compound & space group & case & functional & result & measured \\
\hline
Ba1 O6 Ra2 U1 & P-1 & - & r²SCAN & net magnetization 0.00 μ_B/atom & - \\
ordered ZrTa₀.₅Nb₀.₅ & Cmmm & - & r²SCAN & net magnetization 0.00 μ_B/atom & - \\
Hg1 Na3 & P6₃/mmc & - & r²SCAN & density 3.98 g/cc; signed distance to the hull of all other phases (positive above) 11 meV/atom; cohesive energy E_c 1.06 eV/atom; N(E_F) 0.35 per eV per atom & density 3.56 g/cm³ (α, Na3As type, 307 K, X-ray density from lattice parameters) \\
Cu1 S4 Sc1 Ti1 & Imma & - & GGA-PBE & volume 19.1 A^3/atom & - \\
Ag2 Cs1 Se2 Tl1 & P2₁/m & - & HSE06 & theoretical min. direct gap 1.78 eV & - \\
KCaAs & Pnma & - & r2SCAN+rVV10 & density 2.85 g/cc; cohesive energy E_c 3.11 eV/atom & - \\
Cr3 Ni1 O6 & R3 & - & r2SCAN+rVV10 & net magnetization 0.00 μ_B/atom & - \\
F5 Mn2 Na1 & P-1 & transition: Curie & r2SCAN fit to orders & Curie-Weiss temperature from energy mapping -74 K; spin-wave bandwidth (total-energy mapping method) 16 meV; spin wave stiffness coefficient from exchange constants fitted to spin configurations 42 meV Å² & - \\
B1 Be7 P3 & Amm2 & - & r²SCAN & volume 11.1 A^3/atom & - \\
Co1 H1 Ni3 & Pm-3m & - & r²SCAN & volume 9.0 A^3/atom & - \\
P1 Ti6 U1 & Pm-3 & - & r²SCAN & net magnetization 0.00 μ_B/atom & - \\
Li1 Rh1 Ru1 Sb1 & P4/nmm & - & r²SCAN & volume 14.4 A^3/atom & - \\